DFT results

Compound; Space group; Method; Remark; Mean electron effective mass [m_e]
CdIn2GeO6; R3; r2SCAN meta-GGA; -; 0.20
Al4BAs5; R3m; LAK; -; 0.15
LiLaSe2; R-3m; DFT (PBEsol); -; 0.45
Zn3As2O8; P-1; r2SCAN meta-GGA; -; 0.33
CsYSeTe; R3m; DFT-LDA; -; 0.47
Cs3RbK2Au3Cl3; Cm; r2SCAN meta-GGA; -; 0.46
ScPS2; Cm; rev-vdW-DF2; -; 0.49
Al2CO; R-3m; SCAN+rVV10; -; 0.30
SrPbHf2O6; Imm2; DFT (PBEsol); -; 0.47
CsRbGeBr4; I4mm; rMGGAC; -; 0.23
Cd4Zn2Se3STe2; C2; r2SCAN meta-GGA; -; 0.10
InAlO3; Pmn21; r2SCAN meta-GGA; -; 0.39
KAgMgS2; P2/c; AM05; -; 0.46
Cs2TaSI5; I4mm; r2SCAN meta-GGA; doubtful; 1.01
InSeS; P2_1/c; DFT (PBEsol); -; 0.42
PbBi2S4; R-3m; r2SCAN+rVV10+SOC; -; 0.20